DFT results

When Cd2SnPbPAs3 (P1) is calculated with DFT-PBEsol, the bulk modulus is 54 GPa.
When Hf3ZrC (Pm-3m) is calculated with DFT-PBEsol, the bulk modulus is 147 GPa.
We ran DFT-PBEsol on ordered Sr0.5Ca1.5Pt3Cu (R3m) and found that its bulk modulus is 128 GPa.
When OsPd5 (Cmmm) is calculated with MACE-MPA-0 (machine-learned potential), the bulk modulus is 182 GPa.
When ZrTaSi (I4/mmm) is calculated with HSE12, the bulk modulus is 172 GPa.
When ZrTa2Si2 (P4/mbm) is calculated with PET-OMAD-S (machine-learned potential), the bulk modulus is 172 GPa.
We ran DFT-PBEsol on Sb2O2Se (I4/mmm) and found that its bulk modulus is 95 GPa.
We ran HISS on W3Ni2 (C2/m) and found that its bulk modulus is 303 GPa.
We ran PET-OMAD-S (machine-learned potential) on AgScS2 (P3m1) and found that its bulk modulus is 76 GPa.
We ran DFT-PBEsol on ordered Mg0.5Hg0.5SnAsP (C2) and found that its bulk modulus is 57 GPa.
We ran DFT-PBEsol on GaAl2P2Sb (Imm2) and found that its bulk modulus is 73 GPa.
When Li3LuSc2Te6 (P-31m) is calculated with MACE-MPA-0 (machine-learned potential), the bulk modulus is 35 GPa.
We ran DFT-PBEsol on Al7P4Sb3 (R3m) and found that its bulk modulus is 68 GPa.
When Sc2ZrZnCu2Al3 (Amm2) is calculated with PET-OMat-S (machine-learned potential), the bulk modulus is 95 GPa.
When NbV3C4 (Pm-3m) is calculated with DFT-PBEsol, the bulk modulus is 320 GPa.
When ordered Ta0.5Nb1.5Au3 (Amm2) is calculated with PET-OMAD-S (machine-learned potential), the bulk modulus is 177 GPa.